Simulation summary

PBEsol run on intermetallic TiNbVSn [F4̄3m], neutral Nb_{Ti} center, 32 atoms/cell (remark: doubtful: the moment doesn't fit the electron count, so bands are partly filled on this k-mesh) finished: density of states within about 0.4 eV of the Fermi energy = 0.830 states/eV per atom, spin polarization P close to the Fermi level = -3.31 %, total magnetic moment per cell = 1.564 Bohr magnetons, maximum spin magnetic moment on a single atom = 0.821 Bohr magnetons
r²SCAN+rVV10 run on intermetallic Fe₂CoNi₃ [Cmmm], (100)-oriented surface, 6.9 Å thick film finished: calculated bandgap = 0.00 eV
HSE12s run on molybdenum gallium carbide Mo₂Ga₂C [P6₃/mmc] finished: density of states within about 0.4 eV of the Fermi energy = 0.330 states/eV per atom
PET-OMat-S (machine-learned potential) run on ordered Cd₀.₅Zn₀.₅S [Pmm2], Se_{S} center (next to 4 Cd), substitution level 1/12 finished: substitution energy = 0.19 eV
PET-OMat-S (machine-learned potential) run on intermetallic Nb₂W₂Mo [Fmm2], (110)-oriented surface, 9.1 Å thick film finished: surface energy per unit area = 2.85 J/m2
r²SCAN+rVV10 run on Ga3PSb2 [Pmm2] finished: calculated largest energy gap near the Fermi level = 0.290 eV, calculated electronic gap between occupied and empty levels = 0.290 eV
PET-MAD-S 1.6 (machine-learned potential) run on titanium sulfide Ti₃S [Cmcm] finished: bulk elastic modulus = 139 GPa
r²SCAN+D3(BJ) run on La2CuIn7 [P4mm], neutral In vacancy (site 2 of 5), 30-atom cell, from the pure elements finished: defect formation energy = -0.21 eV
optB88-vdW run on magnesium scandium platinum silicide MgScPt₄Si₂ [Amm2], neutral V_{Si} center (9-fold site), 24-atom host supercell, chemical potentials taken from the elemental phases (remark: doubtful: it includes the strain energy of another functional's geometry) finished: defect formation energy = 1.47 eV
PBEsol run on Cd6ZnS2Se5 [R3m], neutral Cd vacancy (site 1 of 6), 42-atom cell (remark: doubtful: the moment doesn't fit the electron count, so bands are partly filled on this k-mesh) finished: calculated largest energy gap near the Fermi level = 0.422 eV, calculated electronic gap between occupied and empty levels = 0.000 eV
PBEsol run on titanium indium nitride Ti₂InN [R3m], (112̄0)-oriented surface, 9.1 Å thick film finished: surface energy per unit area = 2.01 J/m2
HSEsol run on KAuSe [Cmcm] finished: calculated bandgap = 2.68 eV
PET-OMAD-S (machine-learned potential) run on Ti₄InGeN₂ [P6̄m2], (112̄0)-oriented surface, 7.6 Å thick film finished: surface energy per unit area = 2.05 J/m2
HSE06 run on zirconium platinum antimonide Zr₃Pt₄Sb₄ [I4̄2m], neutral V_{Pt} center, 33-atom host supercell, chemical potentials taken from the elemental phases (remark: doubtful: it includes the strain energy of another functional's geometry) finished: defect formation energy = 2.85 eV
r²SCAN+SOC run on intermetallic Hf₄PtGa₃ [Pmm2] finished: density of states within about 0.4 eV of the Fermi energy = 0.519 states/eV per atom
HSE06 run on intermetallic SrPt₂CuGa [I4̄m2], Ag_{Cu} center, substitution level 1/5 finished: density of states within about 0.4 eV of the Fermi energy = 0.325 states/eV per atom
r2SCAN run on indium gallium aluminum antimonide In₃Ga₂AlSb₆ [P4̄m2], Cd_{Ga} center, substitution level 1/4 finished: lattice parameter a = 4.487 Å, lattice parameter c = 19.32 Å, average distance from the dopant site to its 4 nearest neighbors = 2.802 Å, change in average atomic volume = 1.223 %
revTPSS run on magnesium mercury sulfide MgHg₂S₃ [Imm2] finished: electron band mass = 0.11 m0
SOGGA run on magnesium cadmium zinc phosphide MgCdZn₄P₄ [C2/m] finished: mixing energy relative to MgZn₂P₂ and CdZn₂P₂ in the P3̄m1 structure = 5.822 meV atom⁻¹
HSE06 run on lanthanum bismuth aluminum oxide LaBiAl₂O₆ [R3] finished: lattice parameter a = 5.360 Å, lattice parameter c = 13.13 Å
r²SCAN-L run on intermetallic Cu₂SnBi [P3̄m1] finished: density of states within about 0.2 eV of the Fermi energy = 0.402 states/eV per atom
vdW-DF2 run on intermetallic Cr₃Co, (001)-oriented slab, ~8 Å slab cut parallel to {110} of the cubic parent structure, with Cu occupying the outermost Co sites (remark: doubtful) finished: magnetic moment = 0.61 Bohr magnetons per atom
r2SCAN run on ordered Hf₀.₅Ti₁.₅Pd [P4mm], neutral Hf_{Ti} center (site 1 of 3), 24-atom host supercell, chemical potentials taken from the elemental phases finished: defect formation energy = 0.06 eV
mTASK run on TlHfSe₂Cl [P2₁/m] finished: calculated largest energy gap near the Fermi level = 2.074 eV, calculated electronic gap between occupied and empty levels = 2.074 eV
r2SCAN run on MgCu3Zn2 [P63/mmc], (10-10) surface, 10.8 Å film finished: average distance from each atom to its closest neighbor = 2.478 Å, slab thickness between the outermost nuclei = 9.407 Å, minimum atomic pair distance r_min = 2.396 Å
r²SCAN+rVV10 run on indium gallium nitride In₅GaN₆ [Cm], neutral V_{In} center (site 3 of 5), 36 atoms/cell finished: calculated electronic gap between occupied and empty levels = 0.148 eV
LDA run on magnesium titanium nitride MgTiN₂ [R3̄m], (101̄0)-oriented surface, 3.5 Å thick film finished: EA = 3.53 eV
SevenNet-l3i5 (machine-learned potential) run on intermetallic NbMoSn₄ [I4/mcm], Bi_{Sn} center, substitution level 1/16 finished: substitution energy = 0.47 eV
r2SCAN run on Zr₈C₅N₃ [R3̄m], Cl_{N} center, substitution level 1/6 finished: lattice parameter a = 6.654 Å, lattice parameter c = 16.34 Å, average distance from the dopant site to its 6 nearest neighbors = 2.530 Å, change in average atomic volume = 2.772 %
PBEsol+DMFT run on Mn₅B₂Ge [I4/mcm] finished: largest screened d-shell local moment in the paramagnetic phase = 1.621 Bohr magnetons, maximum equal-time d-shell moment = 2.488 Bohr magnetons
GAM run on intermetallic Mg₆YAg₄ [P6̄m2], neutral V_{Mg} center (4-fold site), 33-atom host supercell, chemical potentials taken from the elemental phases finished: defect formation energy = 0.66 eV
optB86b-vdW run on InSb3S2Te4 [P1] (remark: doubtful: the gap is so narrow that the bands may be inverted) finished: directionally averaged hole effective mass (harmonic mean) = 0.277 m0